DFT results

Formula	Symmetry	Case	Theory	Remark	Result
CoSi	P2_13	nitrogen atoms inserted at random interstitial positions, c = 6.2/100 per lattice site, FM starting guess	r2SCAN on PBEsol geometries	some moments ended antiparallel, which may not be the lowest order; this functional tends to overestimate metals' moments	mean absolute local magnetic moment 0.05 μB; largest local magnetic moment magnitude 0.92 μB
V3Si as a non-crystalline solid	-	melt-quenched, ferromagnetic initial moments	r2SCAN on PBEsol geometries	this functional tends to overestimate metals' moments; a learned potential made the glass	average absolute atomic magnetic moment 0.03 μB; maximum atomic magnetic moment magnitude 0.57 μB